Simulation summary

Within HSE06@PBE, a (100)-oriented surface of HfSnO4 in #11 (11.3 Å film) is found to have an electron affinity χ of 4.44 eV.
WMoS2Se2 in #6 was studied in r2SCAN+rVV10, where its ΔH_f equals -0.84 eV/atom.
Within RPBE, a (10-10)-oriented surface of wurtzite SiC (5.3 Å film, hydrogen-capped) is found to have an ionization energy of 5.00 eV.
A (110)-oriented slab of InTe (about 11 Å thick, with Pb for the outermost In) was studied in WC, where its DOS near E_F (about ±0.2 eV) equals 0.371 states/eV per atom.
Substitutional iron in α-W (1 in 32) was studied in SCAN, where its DOS near E_F (about ±0.4 eV) equals 0.428 states/eV per atom, its spin polarisation near the Fermi level equals 3.45 %, its total spin moment m_s of the cell equals 2.637 μB and its max. atomic spin moment m_s equals 2.661 μB.
A neutral indium antisite on the arsenic site (next to 4 In) in In2GaPAs2 in #156 (24-atom cell, from the pure elements) was studied in GGA-PBEsol (remark: doubtful), where its formation enthalpy equals 1.68 eV.
VAsO5 in Pmn21 was studied in MACE-MPA-0+D3(BJ) (machine-learned potential), where its B_0 equals 54 GPa.
Within MS2, a (0001)-oriented slab of Zn (about 7 Å thick) is found to have a workfunction of 4.42 eV.
Within GGA-PBE, InAlSb2 in #8 is found to have a minimum interatomic distance of 2.821 Å.
When Cu2O (cuprite, Pn-3m) is measured, the electron affinity is 3.1 eV (300 K, approximate). A (111)-oriented surface of Cu2O in #224 (7.3 Å film) was studied in r²SCAN, where its electron affinity χ equals 4.12 eV.
The (001) surface of PtPdSe4 in P21/c (8.9 Å film) was studied in GGA-PBE, where its electron affinity χ equals 4.44 eV.
Within HSEsol, a (11-20)-oriented surface of Y3C2I in #164 (5.6 Å film) is found to have an electron affinity χ of 2.94 eV.
HfTaB4 in #71 was studied in GGA-PBEsol, where its HfB2–TaB2 mixing energy (P6/mmm endmembers as reference) equals -11.12 meV atom⁻¹, its isotropic Poisson ratio (VRH) equals 0.180, its longitudinal sound speed in the polycrystalline material equals 7.157 km s⁻¹, its polycrystalline shear wave velocity equals 4.472 km s⁻¹ and its Debye temperature (elastic) equals 696.2 K.
Within PBE+D3(BJ), In2Ga2SSe3 in #156 is found to have a ΔH_f of -0.52 eV/atom.
Within r²SCAN, a (11-20)-oriented surface of NiAuSn2 in #164 (8.4 Å film) is found to have a DOS near E_F (about ±0.2 eV) of 0.681 states/eV per atom.
Within LDA (VWN), a freestanding sheet of Sb2Te3 in #166 (1 layer) is found to have a conduction-band effective mass of 0.09 m₀.